With DFT (r2SCAN), we obtain for Ag5Zn4In (space group P4/mmm) a mean Bader charge (Ag) of -0.30 e, a mean Bader charge (Zn) of 0.31 e and a mean Bader charge (In) of 0.25 e.
With DFT (r2SCAN), we obtain for Ca3Pt2Ga2 (space group Pbcm) a mean Bader charge (Ca) of 1.37 e, a mean Bader charge (Pt) of -1.65 e and a mean Bader charge (Ga) of -0.40 e.
With r²SCAN+U, we obtain for Cs₃MnO₄ (cesium manganese oxide) (space group Imm2) a mean Bader charge (Cs) of 0.85 e, a mean Bader charge (Mn) of 1.94 e and a mean Bader charge (O) of -1.12 e.
With r²SCAN+rVV10, we obtain for Sr₂LaAl₂Sb₄ (strontium lanthanum aluminum antimonide) (space group C2/m) a mean Bader charge (Sr) of 1.42 e, a mean Bader charge (La) of 1.50 e, a mean Bader charge (Al) of 1.39 e and a mean Bader charge (Sb) of -1.78 e.
Calculations on PbAlO₄B (space group Pbcn) with DFT (r2SCAN) yield a mean Bader charge (Pb) of 1.38 e, a mean Bader charge (Al) of 2.59 e, a mean Bader charge (B) of 2.41 e and a mean Bader charge (O) of -1.60 e.
With DFT (r2SCAN), we obtain for intermetallic MoPt₂ (space group Immm) a mean Bader charge (Mo) of 1.09 e and a mean Bader charge (Pt) of -0.54 e.
Calculations on SrCaNi₂P₂ (strontium calcium nickel phosphide) (space group P3̄m1) with DFT (r2SCAN) yield a mean Bader charge (Sr) of 1.37 e, a mean Bader charge (Ca) of 1.42 e, a mean Bader charge (Ni) of -0.27 e and a mean Bader charge (P) of -1.13 e.
With DFT (r2SCAN), we obtain for YAuAl₄Ge₂ (yttrium gold aluminum germanide) (space group R3̄m) a mean Bader charge (Y) of 1.69 e, a mean Bader charge (Au) of -4.13 e, a mean Bader charge (Al) of 1.85 e and a mean Bader charge (Ge) of -2.48 e.